Relaxed structures from a DFT study of Mn on Ga's site next to P on N's site in GaN (P63mc)

They can include metastable forms, forms that only their symmetry keeps from distorting, and reference structures, such as a clean host or a free molecule. Many lattices were held, and may come from another functional. Learned potentials proposed many of the starting structures, and made any amorphous part.

A supercell with the defect (77 Ga, 1 Mn, 77 N and 1 P atoms, charge +2, net moment 2 μB), relaxed in HSE06:
156
Lattice="11.1438 -2.7574 5.1846 -1.592 -8.2721 10.3692 6.3679 -5.5148 -10.3692" pbc="T T T"
N 7.96 -6.46 -8.398
Ga 6.352 -7.363 -7.759
N 6.363 -7.357 -5.814
N 9.544 -7.357 -5.817
N 12.706 -7.358 -5.83
N 4.773 -4.597 -5.814
Ga 6.373 -9.188 -5.187
Ga 4.775 -6.434 -5.181
Ga 7.955 -6.432 -5.19
Ga 11.128 -6.436 -5.182
N 6.37 -9.199 -3.227
N 9.547 -9.207 -3.233
N 12.732 -9.191 -3.232
N 15.919 -9.19 -3.225
N 4.774 -6.437 -3.23
N 7.957 -6.437 -3.235
N 11.138 -6.44 -3.232
N 3.176 -3.665 -3.232
N 6.366 -3.678 -3.235
Ga 4.782 -10.066 -2.569
Ga 7.958 -10.066 -2.568
Ga 11.148 -10.108 -2.588
Ga 14.321 -10.109 -2.592
Ga 12.728 -7.356 -2.589
Ga 15.9 -7.36 -2.573
Ga 6.369 -7.341 -2.59
Ga 9.548 -7.349 -2.596
Ga 4.781 -4.599 -2.596
Ga 7.956 -4.599 -2.595
P 6.369 -12.868 -0.829
N 11.158 -10.103 -0.636
N 14.332 -10.109 -0.638
N 4.739 -10.047 -0.636
N 8.004 -10.046 -0.635
N 6.377 -7.359 -0.64
N 3.176 -7.331 -0.642
N 9.565 -7.326 -0.643
N 12.739 -7.347 -0.637
N 4.797 -4.616 -0.646
N 7.963 -4.594 -0.64
N 11.14 -4.591 -0.648
N 3.222 -1.904 -0.636
Ga 11.211 -11.936 0.009
Ga 14.34 -11.941 -0.005
Ga 6.373 -9.184 0.017
Ga 12.748 -9.183 0.001
Ga 9.597 -9.14 0.008
Ga 4.787 -6.444 -0.003
Ga 7.963 -6.43 -0.001
Ga 11.154 -6.425 -0.007
Ga 14.329 -6.438 -0.002
Ga 3.212 -3.736 0.005
Ga 6.373 -3.68 -0.002
Ga 9.547 -3.68 -0.009
Ga 4.562 -11.827 0.062
Ga 8.177 -11.826 0.062
Ga 1.592 -1.167 0.061
N 11.156 -6.418 1.95
N 9.555 -14.703 1.957
N 14.338 -11.961 1.952
N 4.753 -11.937 1.973
N 7.985 -11.936 1.972
N 11.157 -11.947 1.959
N 3.182 -9.188 1.956
N 6.37 -9.194 1.96
N 9.562 -9.183 1.957
N 12.739 -9.189 1.954
N 1.594 -6.431 1.957
N 4.782 -6.436 1.951
N 7.965 -6.433 1.952
N 3.191 -3.682 1.954
N 6.371 -3.676 1.951
N 9.557 -3.673 1.954
Ga 6.368 -12.868 2.568
Ga 9.572 -12.873 2.612
Ga 12.74 -12.867 2.601
Ga 4.775 -10.093 2.611
Ga 7.966 -10.091 2.611
Ga 11.149 -10.107 2.599
Ga 14.327 -10.105 2.592
Ga 3.193 -7.351 2.579
Ga 6.372 -7.351 2.593
Ga 12.737 -7.355 2.596
Ga 9.551 -7.349 2.594
Ga 1.593 -4.588 2.579
Ga 4.783 -4.601 2.593
Ga 7.949 -4.602 2.595
Ga 11.102 -4.611 2.614
Ga 3.2 -1.85 2.609
Ga 6.367 -1.843 2.591
N 14.25 -15.623 4.547
N 6.362 -12.871 4.523
N 1.601 -10.113 4.543
N 3.193 -7.357 4.542
N 6.365 -7.354 4.546
N 9.532 -7.374 4.543
N 12.733 -7.356 4.548
N 11.106 -4.659 4.547
N 1.595 -4.586 4.541
N 4.775 -4.598 4.545
N 7.957 -4.595 4.545
N 9.547 -12.871 4.554
N 12.725 -12.864 4.552
N 4.773 -10.107 4.555
N 7.95 -10.115 4.553
N 11.138 -10.111 4.553
Ga 1.614 -6.421 5.082
Ga 12.669 -14.7 5.192
Ga 4.778 -11.951 5.179
Ga 7.948 -11.955 5.175
Ga 11.131 -11.947 5.185
Ga 14.289 -11.901 5.191
Ga 3.188 -9.192 5.182
Ga 6.365 -9.188 5.186
Ga 9.539 -9.203 5.183
Ga 12.728 -9.189 5.182
Ga 11.117 -6.489 5.189
Ga 4.783 -6.43 5.178
Ga 7.953 -6.434 5.181
Ga 3.193 -3.675 5.181
Ga 6.364 -3.678 5.184
Ga 9.539 -3.682 5.201
N 12.727 -14.708 7.141
N 7.951 -11.953 7.13
N 11.14 -11.954 7.143
N 3.178 -9.188 7.143
N 6.36 -9.188 7.139
N 9.543 -9.191 7.142
N 1.54 -6.465 7.101
N 4.761 -6.431 7.135
N 7.954 -6.43 7.134
N 11.14 -6.437 7.139
Mn 0.002 -7.352 7.376
Ga 11.141 -10.11 7.736
Ga 9.538 -12.874 7.757
Ga 12.738 -12.872 7.764
Ga 1.633 -10.129 7.8
Ga 4.785 -10.12 7.779
Ga 7.947 -10.119 7.757
Ga 3.224 -7.379 7.8
Ga 6.371 -7.353 7.773
Ga 9.544 -7.347 7.762
N 4.778 -10.111 9.731
N 7.953 -10.116 9.722
N 11.146 -10.107 9.716
N 3.265 -7.351 9.733
N 6.399 -7.356 9.725
N 9.561 -7.345 9.725
Ga 11.146 -11.966 10.265
Ga 9.532 -9.18 10.264
Ga 3.195 -9.196 10.383
Ga 6.367 -9.189 10.361
N 11.145 -11.884 12.285
N 6.384 -9.188 12.318
N 9.605 -9.223 12.284
Ga 7.923 -10.137 12.982
